r²SCAN predicts that Al at the hcp Ru Σ7 (21-30)[0001] symmetric tilt GB (0.61 nm² per solute atom) (remark: not checked against measurements; the host has moments that may be an artifact) has a free-surface segregation energy from a substitutional site in bulk Ru (negative if bound) (solute left where the cleavage finds it) of -1.12 eV.
r²SCAN gives Ta at the coincidence interface of Ru(0001) with Ti-terminated TiN(111) (one solute atom per 1.01 nm², matched at 16:13 surface cells, rotated by 13.9°, TiN strained by 0.3% and 0.3%) (remark: not checked against measurements; an idealized interface, with no sites tried inside the TiN; the conductor would break within itself first) a free-surface segregation energy from a substitutional site in bulk Ru (negative if bound) (solute on the Ru fracture surface) of -0.54 eV.
r²SCAN gives P at the coincidence-site-lattice interface Ru(0001)/β-Si3N4(0001) (solute coverage 1 atom per 1.58 nm², 25:3 coincidence cell, 30° rotation, Si3N4 strained 2.6% and 2.6%) (remark: not checked against measurements; an idealized interface, with no sites tried inside the Si3N4) a free-surface segregation energy from a substitutional site in bulk Ru (negative if bound) (solute on the Ru fracture surface) of -2.60 eV.
r²SCAN gives Cu at the Ru(0001)/N-terminated wurtzite AlN(000-1) coincidence interface (solute coverage 1 atom per 0.76 nm², 4:3 coincidence cell, 30° rotation, AlN strained 0.5% and 0.5%) (remark: not checked against measurements; an idealized interface, with no sites tried inside the AlN; includes a transfer of charge that parted faces wouldn't have) a free-surface segregation energy from a substitutional site in bulk Ru (negative if bound) (solute on the AlN fracture surface) of -1.06 eV.